Calculated properties

When orthorhombic HfTi$_2$Pd$_4$Sb$_4$ [Ama2] is calculated with PET-OMat-S (machine-learned potential), the min. optical phonon freq. at Γ (imag. as negative) is 53.14 cm^-1.

We ran PET-OMat-S (machine-learned potential) on orthorhombic PbCdSn$_2$Te$_4$ [Imma] and found that its min. optical phonon freq. at Γ (imag. as negative) is 13.40 cm^-1.

When orthorhombic Fe$_2$CoNi$_4$ [Imm2] is calculated with PET-OMat-S (machine-learned potential), the min. optical phonon freq. at Γ (imag. as negative) is 78.38 cm^-1.

When tetragonal LaAuIn$_5$ [P4/mmm] is calculated with PBEsol, the min. optical phonon freq. at Γ (imag. as negative) is 57.52 cm^-1.

When Hf3PdSi3 [C2/m] is calculated with MACE-MPA-0 (machine-learned potential), the min. optical phonon freq. at Γ (imag. as negative) is 65.34 cm^-1.

We ran SevenNet-l3i5 (machine-learned potential) on trigonal Cr$_2$SbTe$_6$ [P-31m] (remark: doubtful: it relaxed to a cell whose proportions differ from the given one's by over 8%) and found that its min. optical phonon freq. at Γ (imag. as negative) is 25.78 cm^-1.

When orthorhombic PdPtSi$_2$ [Pmc2$_1$] is calculated with HSE06, the min. optical phonon freq. at Γ (imag. as negative) is 52.12 cm^-1.

When tetragonal VCr$_2$Mn$_3$ [P4/mmm] is calculated with MACE-MPA-0 (machine-learned potential), the min. optical phonon freq. at Γ (imag. as negative) is 104.6 cm^-1.

We ran MACE-MPA-0 (machine-learned potential) on orthorhombic Hg$_2$Mg$_3$Se$_4$Te [Imm2] and found that its min. optical phonon freq. at Γ (imag. as negative) is 15.58 cm^-1.

We ran PBEsol on LaLu2O4 [Cmcm] and found that its min. optical phonon freq. at Γ (imag. as negative) is 50.77 cm^-1.

We ran PET-MAD-S 1.6 (machine-learned potential) on cubic HfAgF$_6$ [Fm-3m] and found that its min. optical phonon freq. at Γ (imag. as negative) is 19.36 cm^-1.

When monoclinic C$_4$HClN$_2$S$_2$ [P2$_1$/c] (at p = 1 GPa) is calculated with HSE06+D3(BJ), the min. optical phonon freq. at Γ (imag. as negative) is 33.54 cm^-1.

When trigonal InGa$_3$N$_3$Sb [P3m1] is calculated with PBEsol, the min. optical phonon freq. at Γ (imag. as negative) is 31.04 cm^-1.

When rhombohedral Sb$_2$S$_2$Se [R-3m] is calculated with rev-vdW-DF2, the min. optical phonon freq. at Γ (imag. as negative) is 56.50 cm^-1.

When hexagonal CrAs$_2$ [P-6m2] is calculated with vdW-DF, the min. optical phonon freq. at Γ (imag. as negative) is 146.7 cm^-1.

When tetragonal Ni$_{12}$MgSi$_3$ [P4/mmm] is calculated with SevenNet-0 (machine-learned potential), the min. optical phonon freq. at Γ (imag. as negative) is 64.21 cm^-1.

When tetragonal LaScOSe$_2$ [P4/nmm] is calculated with MACE-MPA-0 (machine-learned potential), the min. optical phonon freq. at Γ (imag. as negative) is 36.95 cm^-1.

When tetragonal Ir$_8$Ga [I4/mmm] is calculated with MACE-MPA-0 (machine-learned potential), the min. optical phonon freq. at Γ (imag. as negative) is 90.40 cm^-1.

We ran PET-OMat-S (machine-learned potential) on monoclinic HfTi$_7$B$_4$N$_4$ [Cm] and found that its min. optical phonon freq. at Γ (imag. as negative) is 153.9 cm^-1.

We ran MACE-MPA-0 (machine-learned potential) on hexagonal Ta$_2$VRu$_3$ [P6$_3$/mmc] and found that its min. optical phonon freq. at Γ (imag. as negative) is -58.99 cm^-1.

When GdBi2O4Cl [P4/mmm] (-3% biaxial strain in the (001) plane, other dimensions held) is calculated with MACE-MPA-0 (machine-learned potential), the min. optical phonon freq. at Γ (imag. as negative) is 60.80 cm^-1.

We ran PET-OMAD-S (machine-learned potential) on RuPtCu2Al2 [#42] and found that its min. optical phonon freq. at Γ (imag. as negative) is -76.05 cm^-1.

When tetragonal Ti$_2$Ni$_4$CdGa [P4/mmm] is calculated with PBEsol, the min. optical phonon freq. at Γ (imag. as negative) is 55.45 cm^-1.

When cubic MnCo$_7$ [Fm-3m] is calculated with MEAM (force field), the min. optical phonon freq. at Γ (imag. as negative) is 134.9 cm^-1.